With WC, we obtain for Ni2GeSi (Pmc21) (+1.5% biaxial strain in the (001) plane) an average DOS within approximately ±0.2 eV of the Fermi level of 0.307 states/eV per atom, an elastic strain energy of 3.886 meV atom⁻¹ and a ⟨σ_∥⟩ (tension positive) of 3.174 GPa.
With LDA (VWN), we obtain for InPdAg2Au (R3m, #160) an average DOS within approximately ±0.2 eV of the Fermi level of 0.321 states/eV per atom.
Calculations on rock-salt TiN (Fm-3m) (+2% biaxial strain in the (110) plane) with LDA yield an average DOS within approximately ±0.2 eV of the Fermi level of 0.423 states/eV per atom and a ⟨v_F⟩ of 6.968 10⁵ m/s.
Calculations on Al2AsBi (R3m) (on the lattice of Al2SbBi) with PBEsol (remark: doubtful) yield an average DOS within approximately ±0.2 eV of the Fermi level of 0.039 states/eV per atom.
With PBEsol, we obtain for FeCo3 (Pm-3m, #221) an average DOS within approximately ±0.2 eV of the Fermi level of 1.043 states/eV per atom, a ⟨v_F⟩ of 3.450 10⁵ m/s, a degree of spin polarisation around E_F of -68.85 % and a largest single-site spin moment (m_max) of 2.633 μ_B.
With r²SCAN, we obtain for NbO (Pm-3m) (-2% biaxial strain in the (001) plane) an average DOS within approximately ±0.2 eV of the Fermi level of 0.335 states/eV per atom, an elastic strain energy of 21.16 meV atom⁻¹ and a ⟨σ_∥⟩ (tension positive) of -14.16 GPa.
With PW91, we obtain for Ru6NbTa (P4/mmm, #123) (uniaxial ε_[100] = +1.5%, ε_⊥ = 0) an average DOS within approximately ±0.2 eV of the Fermi level of 1.191 states/eV per atom.
Calculations on NiTiSi2 (P4/mmm, #123) with LDA yield an average DOS within approximately ±0.2 eV of the Fermi level of 0.462 states/eV per atom and a ⟨v_F⟩ of 4.380 10⁵ m/s.
Calculations on tetragonal rutile vanadium dioxide with PBE yield an average DOS within approximately ±0.2 eV of the Fermi level of 0.489 states/eV per atom, a degree of spin polarisation around E_F of 91.19 % and a largest single-site spin moment (m_max) of 1.035 μ_B.
With PBE, we obtain for GaInSe2 (P4/mmm, #123) an average DOS within approximately ±0.2 eV of the Fermi level of 0.424 states/eV per atom.
With PBE, we obtain for Ni2Co2GeSi3 (Pm, #6) (+3% equibiaxial strain in (001)) an average DOS within approximately ±0.2 eV of the Fermi level of 0.389 states/eV per atom, an elastic strain energy of 18.65 meV atom⁻¹ and a ⟨σ_∥⟩ (tension positive) of 7.748 GPa.
With r²SCAN, we obtain for NbTiSi2 (Pmmm, #47) an average DOS within approximately ±0.2 eV of the Fermi level of 0.543 states/eV per atom and a ⟨v_F⟩ of 4.959 10⁵ m/s.
Calculations on ThCo2H2 (P6/mmm) with PBEsol yield an average DOS within approximately ±0.2 eV of the Fermi level of 0.667 states/eV per atom.
Calculations on CoAuGe2 (Pmn21) (-3% uniaxial strain along [100]) with PBEsol yield an average DOS within approximately ±0.2 eV of the Fermi level of 0.421 states/eV per atom.
Calculations on GeO2 (Fm-3m) with WC (remark: doubtful) yield an average DOS within approximately ±0.2 eV of the Fermi level of 0.044 states/eV per atom.
With r²SCAN, we obtain for RuCuCo (Imm2) an average DOS within approximately ±0.2 eV of the Fermi level of 0.886 states/eV per atom, a ⟨v_F⟩ of 3.412 10⁵ m/s, a degree of spin polarisation around E_F of -2.00 % and a largest single-site spin moment (m_max) of 1.915 μ_B.
In experiments on MnCo2Ge (Fm-3m), the ordered moment is 3.61 μB (for Mn, spin moment, neutron scattering). With PBE, we obtain for Heusler MnCo2Ge an average DOS within approximately ±0.2 eV of the Fermi level of 0.329 states/eV per atom, a ⟨v_F⟩ of 5.017 10⁵ m/s, a degree of spin polarisation around E_F of 96.03 % and a largest single-site spin moment (m_max) of 3.055 μ_B.
Calculations on a sheet of AuInS2 with WC (remark: doubtful) yield an average DOS within approximately ±0.2 eV of the Fermi level of 0.121 states/eV per atom.
With PBEsol, we obtain for Zr2CH (R-3m, #166) an average DOS within approximately ±0.2 eV of the Fermi level of 0.489 states/eV per atom and a ⟨v_F⟩ of 4.287 10⁵ m/s.
Calculations on CsCl-type nickel titanium (P = 9 GPa) with PBE yield an average DOS within approximately ±0.2 eV of the Fermi level of 1.308 states/eV per atom and a ⟨v_F⟩ of 3.612 10⁵ m/s.
With PBE, we obtain for BiHgCdCl (P3m1, #156) (P = 0.5 GPa) an average DOS within approximately ±0.2 eV of the Fermi level of 0.261 states/eV per atom.
With PBEsol, we obtain for Zr3HfC3N (R3m, #160) (-0.8% equibiaxial strain in (11-20)) an average DOS within approximately ±0.2 eV of the Fermi level of 0.156 states/eV per atom, an elastic strain energy of 2.850 meV atom⁻¹ and a ⟨σ_∥⟩ (tension positive) of -4.497 GPa.
Calculations on Pb2SbF (P4/mmm) with PBEsol yield an average DOS within approximately ±0.2 eV of the Fermi level of 0.303 states/eV per atom, a ⟨v_F⟩ of 5.454 10⁵ m/s, a modulus of rigidity (Hill average) of 21.82 GPa, a VRH Young's modulus of 56.96 GPa, an elastic tensor component C11 of 101.3 GPa and an elastic tensor component C12 of 43.43 GPa.
With RPBE, we obtain for AlAg5Sc2 (R-3m, #166) (uniaxial ε_[11-20] = -3%, ε_⊥ = 0) an average DOS within approximately ±0.2 eV of the Fermi level of 0.593 states/eV per atom.